formula & space group & system & method & remark & average outward movement of the atoms coordinating the defect site [Å] & maximum host-atom displacement Δr_max [Å] \\
\hline
Cd5HgS3Se3 & No. 156 & neutral point defect v_{S} (site 3 of 3), 36-atom cell & DFT (r2SCAN) & - & -0.357 & 0.837 \\
Sr2SnGe2 & No. 127 & neutral point defect Ge_{Sn}, 30-atom cell & DFT (r2SCAN) & doubtful: the cell's symmetry or starting geometry may have kept it from a lower structure & -0.034 & 0.036 \\
ZnGa2GeO6 & No. 164 & neutral point defect v_{O} (next to 3 Ga), 40-atom cell & DFT (r2SCAN) & - & -0.105 & 0.106 \\
V2Ru3Ir3 & No. 6 & neutral point defect Va_{Ir} (site 1 of 3), 32-atom cell & DFT (r2SCAN) & - & -0.009 & 0.073 \\
Pb7S3Se3Te & No. 1 & neutral point defect v_{Se} (site 2 of 3), 28-atom cell & hybrid DFT (HSE06) & - & -0.104 & 0.424 \\
MgZr2Ti & No. 123 & neutral point defect Zr_{Ti}, 36-atom cell & DFT (r2SCAN) & - & 0.054 & 0.066 \\
MgSc2InN & No. 123 & neutral point defect v_{Sc}, 30-atom cell & DFT (r2SCAN) & - & 0.131 & 0.133 \\
La4Cu2O & No. 139 & neutral point defect v_{O}, 35-atom cell & DFT (r2SCAN) & - & 0.038 & 0.119 \\
MgZr3Rh4 & No. 166 & neutral point defect Mg_{Rh} (14-fold site), 32-atom cell & DFT (r2SCAN) & - & 0.015 & 0.089 \\
Hf5Ti3C8 & P1 & neutral Ti vacancy (site 1 of 3), 48-atom cell & DFT (r2SCAN) & - & 0.103 & 0.110 \\
Ca9Sn3O2 & No. 164 & neutral point defect v_{Sn} (site 2 of 2), 28-atom cell & DFT (r2SCAN) & - & 0.040 & 0.712 \\
La2Ni4AgSi3 & No. 115 & neutral point defect Ni_{La}, 30-atom cell & DFT (r2SCAN) & - & -0.070 & 0.678 \\
Sc10Ga3Sb3 & No. 189 & neutral point defect v_{Sc} (next to 3 Ga, 3 Sb and 8 Sc), 32-atom cell & DFT (r2SCAN) & - & -0.028 & 0.251 \\
MgZrGa6 & P4/mmm & neutral Mg-on-Ga antisite (site 1 of 2), 32-atom cell & DFT (r2SCAN) & - & 0.017 & 0.115 \\
Ti5Ru4Ga & No. 123 & neutral point defect Ru_{Ga}, 40-atom cell & DFT (r2SCAN) & - & -0.016 & 0.028 \\
ordered Cd0.625Zn0.375S & No. 156 & neutral point defect v_{Cd} (site 4 of 5), 48-atom cell & DFT (r2SCAN) & - & -0.168 & 0.216 \\
In3Ga4P5As2 & No. 8 & neutral point defect Ga_{P} (site 2 of 5), 42-atom cell & DFT (r2SCAN) & - & 0.038 & 0.077 \\
Mg3RhPt2 & P-3m1 & neutral Pt-on-Mg antisite (next to 7 Pt and 1 Rh), 48-atom cell & DFT (r2SCAN) & - & 0.021 & 0.036 \\
Sc2HfIn3 & No. 123 & neutral point defect v_{In} (next to 4 In and 8 Sc), 24-atom cell & DFT (r2SCAN) & - & -0.034 & 0.082 \\
Cd2Zn2STe3 & Pm & neutral Te-on-Cd antisite (next to 1 S and 3 Te), 32-atom cell & DFT (r2SCAN) & - & 0.141 & 0.587 \\
Zr2Zn3 & No. 127 & neutral point defect v_{Zn} (9-fold site), 30-atom cell & DFT (r2SCAN) & - & -0.029 & 0.230 \\
hexagonal Li3Sb & P63/mmc & neutral Li vacancy (11-fold site), under +2.4% of biaxial strain in the (0001) plane, 24-atom cell & DFT (PBEsol) & - & -0.071 & 0.258 \\
LiSr2AgO4 & P4/mmm & neutral Li vacancy, 32-atom cell & DFT (r2SCAN) & - & 0.046 & 0.053 \\
Pb2HfTiO6 & No. 8 & neutral point defect v_{O} (site 4 of 4), 30-atom cell & DFT (r2SCAN) & - & 0.048 & 0.188 \\
Cs2RbInI4 & No. 10 & neutral point defect Cs_{Rb}, 32-atom cell & DFT (r2SCAN) & - & 0.100 & 0.110 \\
Sr2LaInTe4 & No. 10 & neutral point defect La_{Sr} (site 1 of 2), 32-atom cell & DFT (r2SCAN) & - & -0.070 & 0.086 \\
CrPt2Al & P4/mmm & neutral Cr-on-Pt antisite, 32-atom cell & DFT (r2SCAN) & - & 0.002 & 0.065 \\
Zr3Pd2Zn7 & No. 12 & neutral point defect v_{Zr} (15-fold site), 36-atom cell & DFT (r2SCAN) & - & 0.006 & 0.300 \\
Sn2Si5CGe6 & No. 1 & neutral point defect Si_{Sn} (site 2 of 2), 28-atom cell & DFT (PBEsol) & - & -0.205 & 0.398 \\
GaBP2 & No. 156 & neutral point defect v_{Ga} (site 2 of 2), 32-atom cell & DFT (r2SCAN) & - & -0.230 & 0.245 \\
CaH4SeO6 & No. 15 & neutral point defect v_{H} (site 1 of 2), 24-atom cell & hybrid DFT (HSE06) & - & 0.100 & 0.294 \\
Ta11Ru & No. 12 & neutral point defect v_{Ta} (site 4 of 5), 24-atom cell & DFT (r2SCAN) & - & -0.106 & 0.116 \\